{"compound": "V₂HfSr₃O₉", "space_group": "#164", "system": "neutral missing O atom (Va_O) (next to 2 V), 30-atom cell", "method": "DFT-r2SCAN", "average DOS within approximately ±0.4 eV of the Fermi level [states/eV per atom]": 0.256, "spin polarisation in the vicinity of the Fermi level [%]": 99.58, "net magnetic moment of the simulation cell (spin only) [μB]": 6, "largest on-site spin moment [μB]": 1.230}
{"compound": "NiPtSr₂O₆", "space_group": "#148", "system": "Pd dopant on a Ni site (PdNi), 1 in 4", "method": "mBEEF", "substitution energy E_sub [eV]": 0.62}
{"compound": "Cu₂O", "space_group": "#224", "method": "r2SCAN+rVV10", "calculated widest band gap in the vicinity of the Fermi level [eV]": 0.778, "calculated occupied-unoccupied gap [eV]": 0.778, "observed": "band gap = 2.1 eV (298 K)"}
{"compound": "WMo2S5Te", "space_group": "P3m1", "system": "neutral Mo-on-W antisite, 63-atom cell", "method": "MGGAC", "calculated occupied-unoccupied gap [eV]": 0.024}
{"compound": "Ru2Co3", "space_group": "P3m1", "method": "PBEsol+DMFT", "maximum PM-phase persistent d-shell moment [μB]": 0.838, "largest unscreened (instantaneous) d-shell local moment [μB]": 1.650}
{"compound": "ZnSrOTe", "space_group": "#186", "method": "r2SCAN+D4", "electron effective mass [m_e]": 0.22}
{"compound": "(11-20) GaPtSr surface", "space_group": "#187", "system": "10.8 Å film", "method": "PET-OMAD-S (machine-learned potential)", "specific surface energy [J/m²]": 0.90}
{"compound": "Sn₄Si₄CGe₇", "space_group": "#1", "system": "In dopant on a Si site (InSi) (site 4 of 4), 1 in 8", "method": "PET-OMat-S (machine-learned potential)", "substitution energy E_sub [eV]": 0.42}
{"compound": "Sn₂InAl₂PtSr₃", "space_group": "#38", "method": "DFT (LDA)", "remark": "doubtful: it includes the strain energy of another functional's geometry", "Sr₃PtIn₃Sn₂–Sr₃PtAl₃Sn₂ mixing energy (P-62m endmembers as reference) [meV/atom]": -1.573}
{"compound": "(110) Al₂Zn₂Ca surface", "space_group": "#129", "system": "6.2 Å film", "method": "DFT (LDA)", "remark": "doubtful: it includes the strain energy of another functional's geometry", "specific surface energy [J/m²]": 1.20}
{"compound": "2H-ScCuO2", "space_group": "P63/mmc", "system": "Nb substituting for Sc, 1 in 8", "method": "DFT-r2SCAN", "remark": "doubtful", "largest on-site spin moment [μB]": 1.066}
{"compound": "Zn₆Mg₂Cs₂As₃P₃", "space_group": "#5", "method": "r2SCAN0", "remark": "doubtful: it includes the strain energy of another functional's geometry", "CsMgZn₃As₃–CsMgZn₃P₃ mixing energy (Pmm2 endmembers as reference) [meV/atom]": 2.682}